{"formula": "H2TeCl6", "sg": "C2/c", "xc": "r2SCAN+rVV10", "mean Bader basin volume (H) [Å³]": 4.3, "mean Bader basin volume (Te) [Å³]": 17.8, "mean Bader basin volume (Cl) [Å³]": 31.9}
{"formula": "V2CrIr9", "sg": "P4/mmm", "xc": "DFT-r2SCAN", "mean Bader basin volume (V) [Å³]": 8.4, "mean Bader basin volume (Cr) [Å³]": 8.8, "mean Bader basin volume (Ir) [Å³]": 15.6}
{"formula": "ZrPdAl", "sg": "Cmcm", "xc": "DFT-r2SCAN", "mean Bader basin volume (Zr) [Å³]": 15.1, "mean Bader basin volume (Pd) [Å³]": 25.6, "mean Bader basin volume (Al) [Å³]": 12.3}
{"formula": "Ba4LuPt3O12", "sg": "C2/m", "xc": "DFT-r2SCAN", "mean Bader basin volume (Ba) [Å³]": 23.2, "mean Bader basin volume (Lu) [Å³]": 11.2, "mean Bader basin volume (Pt) [Å³]": 12.2, "mean Bader basin volume (O) [Å³]": 13.1}
{"formula": "Cd[B(OH)4]2·2H2O", "sg": "P2/c", "xc": "r2SCAN+rVV10", "mean Bader basin volume (Cd) [Å³]": 14.1, "mean Bader basin volume (H) [Å³]": 1.8, "mean Bader basin volume (B) [Å³]": 1.2, "mean Bader basin volume (O) [Å³]": 15.2}
{"formula": "PtCuZn3", "sg": "C2/c", "xc": "DFT-r2SCAN", "mean Bader basin volume (Pt) [Å³]": 19.8, "mean Bader basin volume (Cu) [Å³]": 12.2, "mean Bader basin volume (Zn) [Å³]": 11.8}
{"formula": "LaPt3Si", "sg": "P4mm", "xc": "DFT-r2SCAN", "mean Bader basin volume (La) [Å³]": 19.5, "mean Bader basin volume (Pt) [Å³]": 21.8, "mean Bader basin volume (Si) [Å³]": 9.0}
{"formula": "Zr2VAgN", "sg": "P4/mmm", "xc": "DFT-r2SCAN", "mean Bader basin volume (Zr) [Å³]": 14.8, "mean Bader basin volume (V) [Å³]": 13.7, "mean Bader basin volume (Ag) [Å³]": 25.9, "mean Bader basin volume (N) [Å³]": 11.7}
{"formula": "Rb3MnF7", "sg": "P4/mbm", "xc": "r2SCAN+U", "mean Bader basin volume (Rb) [Å³]": 25.2, "mean Bader basin volume (Mn) [Å³]": 6.1, "mean Bader basin volume (F) [Å³]": 15.1}
{"formula": "Cr2ZrO8", "sg": "Pmn21", "xc": "DFT-r2SCAN", "mean Bader basin volume (Cr) [Å³]": 7.3, "mean Bader basin volume (Zr) [Å³]": 10.3, "mean Bader basin volume (O) [Å³]": 17.8}
{"formula": "Nb12AlSn3", "sg": "Pmmm", "xc": "DFT-r2SCAN", "mean Bader basin volume (Nb) [Å³]": 17.7, "mean Bader basin volume (Al) [Å³]": 14.6, "mean Bader basin volume (Sn) [Å³]": 22.4}
{"formula": "HfTi3Bi3", "sg": "R-3", "xc": "DFT-r2SCAN", "mean Bader basin volume (Hf) [Å³]": 17.4, "mean Bader basin volume (Ti) [Å³]": 15.5, "mean Bader basin volume (Bi) [Å³]": 35.1}
{"formula": "Y3Ir3Zn", "sg": "Cmcm", "xc": "DFT-r2SCAN", "mean Bader basin volume (Y) [Å³]": 15.3, "mean Bader basin volume (Ir) [Å³]": 27.4, "mean Bader basin volume (Zn) [Å³]": 15.6}
{"formula": "Fe2NiAl", "sg": "Immm", "xc": "DFT-r2SCAN", "mean Bader basin volume (Fe) [Å³]": 12.7, "mean Bader basin volume (Ni) [Å³]": 15.3, "mean Bader basin volume (Al) [Å³]": 6.8}
{"formula": "V4Mo3Ir", "sg": "P4/mmm", "xc": "DFT-r2SCAN", "mean Bader basin volume (V) [Å³]": 10.1, "mean Bader basin volume (Mo) [Å³]": 17.0, "mean Bader basin volume (Ir) [Å³]": 21.4}
{"formula": "ZrTaSb", "sg": "I4/mmm", "xc": "DFT-r2SCAN", "mean Bader basin volume (Zr) [Å³]": 16.4, "mean Bader basin volume (Ta) [Å³]": 18.3, "mean Bader basin volume (Sb) [Å³]": 28.5}
{"formula": "Ac2O2(SO4)", "sg": "C2/c", "xc": "DFT-r2SCAN", "mean Bader basin volume (Ac) [Å³]": 21.8, "mean Bader basin volume (S) [Å³]": 3.5, "mean Bader basin volume (O) [Å³]": 14.7}
{"formula": "CsRb2AgF4", "sg": "Cmcm", "xc": "DFT-r2SCAN", "mean Bader basin volume (Cs) [Å³]": 36.3, "mean Bader basin volume (Rb) [Å³]": 25.6, "mean Bader basin volume (Ag) [Å³]": 21.0, "mean Bader basin volume (F) [Å³]": 17.6}
{"formula": "HgNiPaSe3", "sg": "P-1", "xc": "r2SCAN+rVV10", "mean Bader basin volume (Hg) [Å³]": 38.1, "mean Bader basin volume (Ni) [Å³]": 13.4, "mean Bader basin volume (Pa) [Å³]": 19.8, "mean Bader basin volume (Se) [Å³]": 30.6}
{"formula": "KLiHg2I6", "sg": "R-3", "xc": "r2SCAN+rVV10", "mean Bader basin volume (K) [Å³]": 21.8, "mean Bader basin volume (Li) [Å³]": 4.1, "mean Bader basin volume (Hg) [Å³]": 30.8, "mean Bader basin volume (I) [Å³]": 51.7}
{"formula": "Ag4GaTe5", "sg": "I4/m", "xc": "r2SCAN+rVV10", "mean Bader basin volume (Ag) [Å³]": 19.5, "mean Bader basin volume (Ga) [Å³]": 15.5, "mean Bader basin volume (Te) [Å³]": 29.9}
{"formula": "Cs2TaBr2Cl4", "sg": "I4/mmm", "xc": "r2SCAN+rVV10", "mean Bader basin volume (Cs) [Å³]": 36.0, "mean Bader basin volume (Ta) [Å³]": 12.6, "mean Bader basin volume (Br) [Å³]": 35.9, "mean Bader basin volume (Cl) [Å³]": 31.0}
{"formula": "C6H8MnN8O4", "sg": "Pnnm", "xc": "r2SCAN+rVV10", "mean Bader basin volume (Mn) [Å³]": 10.4, "mean Bader basin volume (C) [Å³]": 7.9, "mean Bader basin volume (O) [Å³]": 16.5, "mean Bader basin volume (N) [Å³]": 14.8, "mean Bader basin volume (H) [Å³]": 4.5}
{"formula": "Sr2Pd4Bi3As", "sg": "P-4m2", "xc": "DFT-r2SCAN", "mean Bader basin volume (Sr) [Å³]": 20.3, "mean Bader basin volume (Pd) [Å³]": 23.1, "mean Bader basin volume (Bi) [Å³]": 28.4, "mean Bader basin volume (As) [Å³]": 24.5}
{"formula": "La4SiBr6", "sg": "Pbam", "xc": "r2SCAN+rVV10", "mean Bader basin volume (La) [Å³]": 24.0, "mean Bader basin volume (Si) [Å³]": 35.3, "mean Bader basin volume (Br) [Å³]": 40.5}
{"formula": "K2PbNpS4", "sg": "P2/m", "xc": "r2SCAN+rVV10", "mean Bader basin volume (K) [Å³]": 21.2, "mean Bader basin volume (Pb) [Å³]": 24.7, "mean Bader basin volume (Np) [Å³]": 19.7, "mean Bader basin volume (S) [Å³]": 32.6}
{"formula": "LuBi3O4Cl4", "sg": "Amm2", "xc": "r2SCAN+rVV10", "mean Bader basin volume (Lu) [Å³]": 12.6, "mean Bader basin volume (Bi) [Å³]": 18.2, "mean Bader basin volume (O) [Å³]": 11.6, "mean Bader basin volume (Cl) [Å³]": 26.2}
{"formula": "Sr4HfP4", "sg": "P-43n", "xc": "r2SCAN+rVV10", "mean Bader basin volume (Sr) [Å³]": 20.7, "mean Bader basin volume (Hf) [Å³]": 14.9, "mean Bader basin volume (P) [Å³]": 40.3}
{"formula": "Mg2Al3B10", "sg": "P6/mmm", "xc": "DFT-r2SCAN", "mean Bader basin volume (Mg) [Å³]": 4.9, "mean Bader basin volume (Al) [Å³]": 4.1, "mean Bader basin volume (B) [Å³]": 11.0}
{"formula": "Hf4As3P", "sg": "P-3m1", "xc": "DFT-r2SCAN", "mean Bader basin volume (Hf) [Å³]": 13.9, "mean Bader basin volume (As) [Å³]": 25.2, "mean Bader basin volume (P) [Å³]": 22.7}
{"formula": "CsFeIrO6", "sg": "P312", "xc": "r2SCAN+U", "mean Bader basin volume (Cs) [Å³]": 36.8, "mean Bader basin volume (Fe) [Å³]": 7.7, "mean Bader basin volume (Ir) [Å³]": 10.3, "mean Bader basin volume (O) [Å³]": 15.6}
{"formula": "YbAgAuSi2", "sg": "I-4m2", "xc": "DFT-r2SCAN", "mean Bader basin volume (Yb) [Å³]": 16.2, "mean Bader basin volume (Ag) [Å³]": 18.4, "mean Bader basin volume (Au) [Å³]": 22.8, "mean Bader basin volume (Si) [Å³]": 17.4}